DFT results

Compound  Space group  System  experiment  Functional  Calculated band gap [eV]
Cu5 Ge3 Li3 Ni1  P-6m2  -  -  DFT-r2SCAN  0.00
HfP2S6  Fdd2  -  -  DFT-r2SCAN  2.69
orthorhombic CaCl2  Pnnm  -  band gap = 10.5 eV (single crystal, XPS and quantum yield)  DD-RSH-CAM  9.21
LiB3O5  C2  -  LiB3O5 (Pna21): band gap = 7.78 eV (298 K, direct)  evGW0  10.86
cubic perovskite MgCoH3  -  -  -  DFT-PBE  0.00
Br1 Cl1 Zr1  Pnma  no spin  -  r2SCAN+rVV10  0.49
sodium orthothioborate (Na3BS3)  C2/c  -  -  DFT-r2SCAN  2.97
Ba2 Bi2 O9 Sr2  P-3m1  -  -  DD-RSH-CAM with spin-orbit coupling  2.66
AgCrO2  C2/m  -  AgCrO2 (R-3m): band gap = 1.68 eV  DFT-PBEsol  0.75
Cu2 Se2 Tl1  I4/mmm  -  -  HSEsol  0.00
Ca1 Cs1 Sb1  P4/nmm  start: HSE06  -  GW (G0W0@HSE06)  2.86
cesium auride oxide (Cs3AuO)  P6_3/mmc  -  -  DFT-HSE06  2.46